First-principles data

Compound & Space group & Functional & Magnetic moment [μB per atom] \\
\hline
CuO & P4$_{2}$/mmc & r2SCAN & 0.00 \\
Mn$_{5}$VNb$_{4}$ & P4/mmm & r2SCAN & 0.00 \\
Ti4FePd3 & P4/mmm & r2SCAN & 0.00 \\
Ni$_{7}$Mo & P$\bar{6}$m2 & r2SCAN & 0.00 \\
Co4RhGa5 & P4/mmm & r2SCAN & 0.00 \\
AlCoPu & Amm2 & r2SCAN & 0.00 \\
NpTl$_{9}$Te$_{6}$ & I4/m & r2SCAN+rVV10 & 0.25 \\
ZnPd$_{5}$Ti$_{4}$ & P4/mmm & r2SCAN & 0.00 \\
NaPdPaTe3 & Cmcm & r2SCAN+rVV10 & 0.00 \\
NiPt9Cu2 & P4/mmm & r2SCAN & 0.00 \\
ZnCu$_{2}$Y$_{5}$ & I4/mcm & r2SCAN & 0.08 \\
Ni$_{6}$Sc$_{2}$B & Fm$\bar{3}$m & r2SCAN & 0.09 \\
C$_{22}$H$_{22}$CoN$_{4}$O$_{6}$ & P$\bar{1}$ & r2SCAN+rVV10 & 0.05 \\
Co$_{3}$Te$_{8}$ & R$\bar{3}$ & r2SCAN & 0.09 \\
TaVMn2 & Pmma & r2SCAN & 0.12 \\
Au$_{2}$Pd$_{6}$V & P$\bar{6}$2m & r2SCAN & 0.00 \\
MnGaNbO6 & P42nm & r2SCAN+U & 0.00 \\
VKP$_{2}$O$_{7}$ & P2$_{1}$/c & r2SCAN+U & 0.18 \\
NaEuTlSn & F-43m & r2SCAN & 0.00 \\
Ir$_{3}$VTi$_{4}$ & I4/mmm & r2SCAN & 0.00 \\
Fe4Pd3Pt2 & C2/m & r2SCAN & 1.60 \\
CrGeMoO6 & P42nm & r2SCAN+U & 0.00 \\
La4TiSn8 & Pmm2 & r2SCAN & 0.00 \\
AlMnAg$_{2}$Se$_{4}$ & I$\bar{4}$ & r2SCAN+rVV10 & 0.50 \\
TlCu(SO4)(OH) & P21/m & r2SCAN+rVV10 & 0.00 \\
RuCu$_{2}$TlCl$_{8}$ & P$\bar{1}$ & r2SCAN+U+rVV10 & 0.00 \\
ordered Ba$_{0.375}$Sr$_{0.5}$Ca$_{0.125}$ & Immm & r2SCAN & 0.00 \\
ordered GdAgTe$_{0.5}$Se$_{1.5}$ & Cm & r2SCAN+rVV10 & 0.00 \\
Co$_{15}$Mn$_{2}$La$_{2}$ & R$\bar{3}$m & r2SCAN & 1.66 \\
RhY$_{2}$La & Pnma & r2SCAN & 0.10 \\
FeCo2Ni & Cmme & r2SCAN & 1.80 \\
CrSr$_{2}$Cl$_{6}$ & P2$_{1}$/c & r2SCAN+U+rVV10 & 0.44 \\